Simulation summary

In2CuCo (space group No. 123), Au dopant on a Cu site, substitution level 1/8
functional: r2SCAN+rVV10
electronic DOS in a window of about ±0.4 eV centered on the Fermi energy: 0.359 states/eV per atom
total spin magnetic moment of the cell: 0.000 Bohr magnetons
maximum site-projected spin moment: 1.235 Bohr magnetons